Formula & Symmetry & System & measured & Theory & Remark & Result \\
\hline
TiCu$_{2}$Se$_{3}$ & Cm & - & - & r2SCAN & - & a 6.889 Å; unit cell dimension b 11.63 Å; length of lattice vector c 3.999 Å; mass density 5.241 g/cm³; average nearest-neighbour interatomic distance 2.396 Å; average distance between Ti and its 4 nearest neighbours 2.427 Å \\
ZnInF5 & C2/c & - & - & r2SCAN & - & a 8.702 Å; unit cell dimension b 6.498 Å; length of lattice vector c 7.307 Å \\
InSb$_{5}$Te$_{9}$ & P3m1 & - & - & r2SCAN+D3(BJ) & - & a 4.279 Å; length of lattice vector c 30.70 Å \\
Au2AgIn2Sn & P-4m2 & Ni substituting for Au, 1 in 8 & - & r2SCAN & - & a 4.605 Å; length of lattice vector c 6.388 Å; mean dopant-site bond length (CN = 8) 2.654 Å; volume change per atom -2.549 % \\
mercury(II) telluride & C2 & - & - & PBEsol & - & a 15.62 Å; unit cell dimension b 9.015 Å; length of lattice vector c 10.18 Å \\
HgSnAs2 & I-42d & - & - & r2SCAN & - & a 6.161 Å; length of lattice vector c 12.03 Å \\
molybdenum hemicarbide & P-31m & - & - & r2SCAN & - & a 5.215 Å; length of lattice vector c 4.754 Å \\
Ga$_{2}$Zn$_{2}$MgBa & P-3m1 & Al$_{Zn}$ center, substituted fraction x = 1/18 & - & r2SCAN & - & a 4.403 Å; length of lattice vector c 7.920 Å; mean dopant-site bond length (CN = 3) 2.582 Å; volume change per atom 0.282 % \\
CoFe$_{4}$ & Fmmm & - & - & PBEsol & - & a 2.788 Å; unit cell dimension b 3.955 Å; length of lattice vector c 19.80 Å; mass density 8.586 g/cm³; average nearest-neighbour interatomic distance 2.417 Å; min. internuclear distance 2.415 Å \\
PdMgSrGe$_{2}$ & I-4m2 & Ag$_{Pd}$ center, substituted fraction x = 1/5 & - & r2SCAN & - & a 4.332 Å; length of lattice vector c 11.21 Å; mean dopant-site bond length (CN = 4) 2.746 Å; volume change per atom 1.124 % \\
TiSi2 & P3212 & Zn substituting for Si, 1 in 18 & - & r2SCAN & - & a 4.720 Å; length of lattice vector c 6.584 Å; mean dopant-site bond length (CN = 10) 2.686 Å; volume change per atom 0.982 % \\
wurtz-stannite CdCu$_{2}$SiS$_{4}$ & - & Ge$_{Si}$ center, substituted fraction x = 1/4 & - & r2SCAN & - & a 7.633 Å; unit cell dimension b 6.465 Å; length of lattice vector c 6.253 Å; mean dopant-site bond length (CN = 4) 2.241 Å; volume change per atom 0.906 % \\
GaCs$_{3}$F$_{6}$ & R-3 & O$_{F}$ center, substituted fraction x = 1/24 & - & HSE06 & - & a 6.798 Å; length of lattice vector c 16.12 Å; mean nearest-neighbor distance d$_{NN}$ of the dopant site 1.941 Å; volume change per atom 0.381 % \\
TiIn$_{3}$Y$_{3}$S$_{8}$ & R-3m & Se$_{S}$ center (5-fold site), substituted fraction x = 1/16 & - & r2SCAN & - & a 7.765 Å; length of lattice vector c 22.26 Å; mean dopant-site bond length (CN = 5) 2.924 Å; volume change per atom 0.589 % \\
V$_{3}$WSeTe$_{7}$ & Cm & - & - & r2SCAN+rVV10 & - & a 6.174 Å; unit cell dimension b 3.564 Å; length of lattice vector c 27.60 Å \\
copper(II) orthovanadate & P2$_{1}$/c & Ga$_{Cu}$ center (site 1 of 2), substituted fraction x = 1/6 & - & r2SCAN & not the ground state & a 6.367 Å; unit cell dimension b 8.025 Å; length of lattice vector c 6.043 Å; mean dopant-site bond length (CN = 4) 1.942 Å; volume change per atom -3.850 % \\
Al$_{3}$NP$_{2}$ & Imm2 & O$_{N}$ center, substituted fraction x = 1/9 & - & r2SCAN & - & a 3.647 Å; unit cell dimension b 10.92 Å; length of lattice vector c 5.012 Å; volume change per atom 0.688 % \\
Mo$_{3}$NbC$_{4}$ & Fmm2 & - & - & r2SCAN & - & a 5.674 Å; unit cell dimension b 5.901 Å; length of lattice vector c 10.17 Å; mass density 8.366 g/cm³; average nearest-neighbour interatomic distance 2.182 Å; average distance between Mo and its 6 nearest neighbours 2.206 Å \\
barium chromate(VI) & I4$_{1}$/amd & - & BaCrO4 (Pnma): density = 4490 kg/m³ (293 K) & HSE06 & - & a 7.893 Å; length of lattice vector c 6.826 Å; mass density 3.956 g/cm³; average nearest-neighbour interatomic distance 1.817 Å; min. internuclear distance 1.633 Å \\
CrTi$_{3}$Cu$_{2}$S$_{8}$ & R-3m & - & - & r2SCAN & not the ground state & a 7.006 Å; length of lattice vector c 17.42 Å \\
Mg3Cd3SSe5 & Cm & - & - & r2SCAN & - & a 15.62 Å; unit cell dimension b 4.245 Å; length of lattice vector c 10.10 Å \\
CoTi & Pm-3m & Ir$_{Co}$ center, substituted fraction x = 1/16 & - & PBEsol & - & a 2.952 Å; mean dopant-site bond length (CN = 8) 2.608 Å; volume change per atom 1.163 % \\
Ga$_{5}$InAsSb$_{5}$ & P3m1 & Se$_{Sb}$ center (site 1 of 5), substituted fraction x = 1/20 & - & r2SCAN & - & a 4.337 Å; length of lattice vector c 21.25 Å; mean dopant-site bond length (CN = 4) 2.649 Å; volume change per atom -0.078 % \\
MoNi5 & Cmmm & - & - & r2SCAN & - & a 3.566 Å; unit cell dimension b 10.54 Å; length of lattice vector c 3.578 Å; mass density 9.621 g/cm³; average nearest-neighbour interatomic distance 2.483 Å; min. internuclear distance 2.481 Å \\
tellurium(VI) oxide & R-3c & vanadium incorporated on the tellurium sublattice, substituted fraction x = 1/8 & - & r2SCAN & - & a 4.945 Å; length of lattice vector c 13.06 Å; mean dopant-site bond length (CN = 6) 1.860 Å; volume change per atom -0.144 % \\
cinnabar-type mercury(II) selenide & P3$_{2}$21 & Mn$_{Hg}$ center, substituted fraction x = 1/12 & - & r2SCAN+rVV10 & - & a 4.231 Å; length of lattice vector c 9.793 Å; mean dopant-site bond length (CN = 2) 2.528 Å; volume change per atom -1.696 % \\
rubidium bisulfide & R3m & Cs$_{Rb}$ center, substituted fraction x = 1/12 & - & r2SCAN & - & a 5.242 Å; length of lattice vector c 10.19 Å; mean dopant-site bond length (CN = 3) 3.127 Å; volume change per atom 1.479 % \\
Cu$_{4}$AuLa$_{2}$Si$_{3}$ & C222 & Ga$_{Si}$ center (5-fold site), substituted fraction x = 1/9 & - & r2SCAN & - & a 5.993 Å; unit cell dimension b 5.991 Å; length of lattice vector c 9.905 Å; mean dopant-site bond length (CN = 5) 2.523 Å; volume change per atom 0.656 % \\
boron nitride & F-43m & As$_{B}$ center, substituted fraction x = 1/27 & - & r2SCAN & - & a 3.667 Å; mean dopant-site bond length (CN = 4) 1.909 Å; volume change per atom 4.862 % \\
BiCoAsO$_{5}$ & P-1 & - & - & r2SCAN & - & a 5.250 Å; unit cell dimension b 6.840 Å; length of lattice vector c 6.853 Å \\
AlBN$_{2}$ & Imm2 & - & - & r2SCAN+D3(BJ) & - & a 2.668 Å; unit cell dimension b 25.04 Å; length of lattice vector c 4.544 Å \\
Zr2PdCu3In2 & P-4m2 & Ag substituting for In, 1 in 8 & - & r2SCAN & - & a 4.539 Å; length of lattice vector c 6.444 Å; mean dopant-site bond length (CN = 14) 2.949 Å; volume change per atom -0.655 % \\